Simulation summary

Q: What does WC give for a (10-10) film of SrLa2Cu6 (about 13 Å thick ({11-20} on the underlying hexagonal axes), with Li for the outermost Cu)?
A: The magnetization M is 0.0 μ_B/atom.

Q: What does r²SCAN give for a neutral Mn vacancy (site 2 of 2) in Mn6IrCo (P-6m2) (24-atom cell)?
A: The density of states within about 0.4 eV of the Fermi energy is 1.145 states/eV per atom.

Task: estimate the r²SCAN result for I_Te in hexagonal scandium chromium telluride Sc₆CrTe₂ (P6̄2m) (1 out of 6).
Answer: lattice constant a 7.680 angstrom, c-axis lattice parameter 3.921 angstrom, average of the 9 shortest interatomic distances from the doping site 3.108 angstrom and ΔV/V (per-atom volumes) 0.199 %

Task: estimate the GGA-PBEsol result for trigonal BaGaGeH (P3m1).
Answer: calculated occupied-unoccupied gap 0.196 eV

Q: What does r²SCAN give for a (110) slab of MgSbSe₂Br (~11 Å thick, indexed on the ordered crystal's axes, outermost Br replaced by I)?
A: The conduction band minimum below the vacuum level is 4.2 eV.

Q: What does r²SCAN give for a (010)-oriented surface of monoclinic zirconium tungsten molybdenum nitride ZrWMoN₂ (Cc) (5.2 Å thin film)?
A: The vacuum work function is 3.4 eV.

Q: What does r²SCAN give for Ca6Ir6AlGa2 (Immm)?
A: The cell volume per atom is 20 Å³ per atom.

Task: estimate the HSE06 result for a (111)-oriented surface of cubic WIr₃ intermetallic (Pm3̄m) (6.7 Å thin film).
Answer: density of states within about 0.2 eV of the Fermi energy 0.434 states/eV per atom

Q: What does LDA give for a (112̄0)-oriented surface of rhombohedral AgInSeTe (R3m) (4.4 Å thin film)?
A: The calculated E_g (direct) is 1.691 eV.

Task: estimate the HSE06+D3 result for Pd_Mo in trigonal zirconium molybdenum oxide ZrMo₂O₈ (P3̄m1) (16.7% Pd-doped).
Answer: lattice constant a 5.822 angstrom, c-axis lattice parameter 6.233 angstrom, average of the 4 shortest interatomic distances from the doping site 1.778 angstrom and ΔV/V (per-atom volumes) 1.033 %

Q: What does GGA-PBEsol give for orthorhombic TiPt₅ intermetallic (Cmmm)?
A: The lowest zone-centre optic mode frequency (negative when imaginary) is 97.12 cm-1.

Q: What does HSE06 give for GaAlAsSb (P3m1)?
A: The calculated largest spacing between adjacent energy levels near the Fermi level is 0.452 eV and the calculated occupied-unoccupied gap is 0.452 eV.

Q: What does BEEF-vdW give for monoclinic tungsten molybdenum sulfide WMo₄S₁₀ (Cm) (remark: doubtful: it includes the strain energy of another functional's geometry)?
A: The ΔE_f is -0.9 eV atom⁻¹.

Task: estimate the HSE06 result for neutral Va_Mo in monoclinic molybdenum nitride Mo₃N₂ (C2/c) (supercell of 30 atoms).
Answer: density of states within about 0.4 eV of the Fermi energy 0.405 states/eV per atom

Task: estimate the PET-OMat-S+D3(BJ) (machine-learned potential) result for neutral Va_In (site 1 of 6) in trigonal In₃Se₂S (P3m1) (36-atom cell, μ_i = μ_i(pure element)).
Answer: energy of formation 2.7 eV

Q: What does r²SCAN give for Ga3Al4BN8 (Cm)?
A: The calculated largest spacing between adjacent energy levels near the Fermi level is 3.455 eV and the calculated occupied-unoccupied gap is 3.455 eV.

Q: What does r2SCAN+D3(BJ)-ATM give for a (010)-oriented surface of orthorhombic NbW₂Mo₃ intermetallic (Cmmm) (14.2 Å thin film)?
A: The specific surface energy is 4.5 J m-2.

Task: estimate the optPBE-vdW result for Cu4MnSe4 (I-42m).
Answer: magnetization M 0.3 μ_B/atom

Task: estimate the HSE06 result for Sn substituting for Cu in Cu2O (Pn-3m) (1 in 16).
Answer: calculated largest spacing between adjacent energy levels near the Fermi level 1.119 eV and calculated occupied-unoccupied gap 0.000 eV
When undoped Cu2O (Pn-3m) is measured, the band gap is 2.1 eV (direct).

Task: estimate the HSE12+SOC result for a (112̄0)-oriented surface of rhombohedral Li₄SrBi₂ intermetallic (R3̄m) (7.2 Å thin film).
Answer: calculated E_gap 0.7 eV

Q: What does GGA-PBEsol give for neutral Alᵢ in trigonal In₂Al₄P₅Sb (P3m1) (supercell of 36 atoms) (remark: doubtful)?
A: The total magnetization of the cell is 0.332 μ_B and the largest single-site spin moment (m_max) is 0.026 μ_B.

Q: What does PET-MAD-S 1.6+D3(BJ) (machine-learned potential) give for monoclinic Mo₃S₃SeTe₂ (Cm)?
A: The polycrystalline shear modulus in the Voigt-Reuss-Hill approximation is 29.71 GPa, the Young's modulus E in the Hill approximation is 72.46 GPa and the Poisson's ratio ν_H in the Hill approximation is 0.219.

Task: estimate the HSE06 result for a (110)-oriented surface of cubic LaPt intermetallic (Fm3̄m) (12.6 Å thin film) (remark: doubtful: it includes the strain energy of another functional's geometry).
Answer: specific surface energy 1.0 J m-2

Q: What does r²SCAN give for Cd_Ga (next to 3 As and 1 Sb) in triclinic GaAl₂As₂Sb (P1) (1 out of 4)?
A: The calculated largest spacing between adjacent energy levels near the Fermi level is 0.784 eV and the calculated occupied-unoccupied gap is 0.000 eV.